Computed values

Crystal, Space group, System, Method, Remark, Result
monoclinic CaBa2P2, P21/c, p-type transport, r²SCAN+SOC, -, S at carrier concentration 1e+18 cm⁻³ and T = 900 K 775 μV/K; S at carrier concentration 1e+19 cm⁻³ and T = 900 K 577 μV/K; S at carrier concentration 1e+20 cm⁻³ and T = 900 K 379 μV/K; S at carrier concentration 1e+21 cm⁻³ and T = 900 K 181 μV/K
trigonal ThNaKF6, P-3, electron carriers, r²SCAN+SOC, "The electrons are so heavy that they may hop rather than move in bands, which the calculation assumes", S at carrier concentration 1e+18 cm⁻³ and T = 900 K -854 μV/K; S at carrier concentration 1e+19 cm⁻³ and T = 900 K -656 μV/K; S at carrier concentration 1e+20 cm⁻³ and T = 900 K -457 μV/K; S at carrier concentration 1e+21 cm⁻³ and T = 900 K -258 μV/K
orthorhombic tungstia, Pbcm, electron carriers, HSE06+SOC, -, S at carrier concentration 1e+18 cm⁻³ and T = 900 K -634 μV/K; S at carrier concentration 1e+19 cm⁻³ and T = 900 K -437 μV/K; S at carrier concentration 1e+20 cm⁻³ and T = 900 K -246 μV/K; S at carrier concentration 1e+21 cm⁻³ and T = 900 K -90 μV/K
monoclinic La5O2NS4, C2/m, p-type transport, r²SCAN+SOC, -, S at carrier concentration 1e+18 cm⁻³ and T = 900 K 664 μV/K; S at carrier concentration 1e+19 cm⁻³ and T = 900 K 466 μV/K; S at carrier concentration 1e+20 cm⁻³ and T = 900 K 265 μV/K; S at carrier concentration 1e+21 cm⁻³ and T = 900 K 50 μV/K
Cu2InGaSe4, I-42m, holes, r²SCAN+SOC, "The undoped crystal's own electrons and holes change the coefficient by 10 μV/K or more up to 10¹⁹ per cm³ at 300 K, up to 10¹⁹ at 600 K and up to 10²⁰ at 900 K, and the second set's often at heavier doping and lower temperature too. Those values, of which some even have their sign reversed, hang on the gap, and on giving electrons and holes the same relaxation time. r2SCAN usually makes a gap too narrow. HSE06 gives these bands a gap of 0.78 eV", S at carrier concentration 1e+18 cm⁻³ and T = 900 K -68 μV/K; S at carrier concentration 1e+19 cm⁻³ and T = 900 K -7 μV/K; S at carrier concentration 1e+20 cm⁻³ and T = 900 K 267 μV/K; S at carrier concentration 1e+21 cm⁻³ and T = 900 K 158 μV/K
hexagonal NbKS2, P63/mmc, electron carriers, r²SCAN+SOC, "The undoped crystal's own electrons and holes change the coefficient by 10 μV/K or more up to 10¹⁸ per cm³ at 900 K, and the second set's often at heavier doping and lower temperature too. Those values hang on the gap, and on giving electrons and holes the same relaxation time. r2SCAN usually makes a gap too narrow. HSE06 gives these bands a gap of 1.29 eV", S at carrier concentration 1e+18 cm⁻³ and T = 900 K -502 μV/K; S at carrier concentration 1e+19 cm⁻³ and T = 900 K -578 μV/K; S at carrier concentration 1e+20 cm⁻³ and T = 900 K -384 μV/K; S at carrier concentration 1e+21 cm⁻³ and T = 900 K -186 μV/K
monoclinic Ga2Cu2Te3Se, C2, electron carriers, HSE06+SOC, -, S at carrier concentration 1e+18 cm⁻³ and T = 900 K -511 μV/K; S at carrier concentration 1e+19 cm⁻³ and T = 900 K -326 μV/K; S at carrier concentration 1e+20 cm⁻³ and T = 900 K -182 μV/K; S at carrier concentration 1e+21 cm⁻³ and T = 900 K -89 μV/K
B3 beryllium selenide, -, p-type transport, r²SCAN+SOC, -, S at carrier concentration 1e+18 cm⁻³ and T = 900 K 661 μV/K; S at carrier concentration 1e+19 cm⁻³ and T = 900 K 464 μV/K; S at carrier concentration 1e+20 cm⁻³ and T = 900 K 273 μV/K; S at carrier concentration 1e+21 cm⁻³ and T = 900 K 122 μV/K
HfZrTiPd4As4, Pm, electrons, r²SCAN+SOC, "The undoped crystal's own electrons and holes change the coefficient by 10 μV/K or more up to 10²⁰ per cm³ at 300 K, up to 10²¹ at 600 K and up to 10²¹ at 900 K, and the second set's often at heavier doping and lower temperature too. Those values, of which some even have their sign reversed, hang on the overlap, and on giving electrons and holes the same relaxation time. r2SCAN can close a real gap. HSE06 gives these bands no gap", S at carrier concentration 1e+18 cm⁻³ and T = 900 K 24 μV/K; S at carrier concentration 1e+19 cm⁻³ and T = 900 K 23 μV/K; S at carrier concentration 1e+20 cm⁻³ and T = 900 K 17 μV/K; S at carrier concentration 1e+21 cm⁻³ and T = 900 K -29 μV/K
cubic BeZn3Se4, P-43m, electron carriers, HSE06+SOC, -, S at carrier concentration 1e+18 cm⁻³ and T = 900 K -408 μV/K; S at carrier concentration 1e+19 cm⁻³ and T = 900 K -218 μV/K; S at carrier concentration 1e+20 cm⁻³ and T = 900 K -78 μV/K
triclinic Bi2O9S2, P-1, electron carriers, DFT-HSE06, -, S at carrier concentration 1e+18 cm⁻³ and T = 900 K -656 μV/K; S at carrier concentration 1e+19 cm⁻³ and T = 900 K -458 μV/K; S at carrier concentration 1e+20 cm⁻³ and T = 900 K -258 μV/K; S at carrier concentration 1e+21 cm⁻³ and T = 900 K -52 μV/K
tetragonal ZnBeGe2As4, I-4, electron carriers, HSE06+SOC, -, S at carrier concentration 1e+18 cm⁻³ and T = 900 K -616 μV/K; S at carrier concentration 1e+19 cm⁻³ and T = 900 K -422 μV/K; S at carrier concentration 1e+20 cm⁻³ and T = 900 K -251 μV/K; S at carrier concentration 1e+21 cm⁻³ and T = 900 K -131 μV/K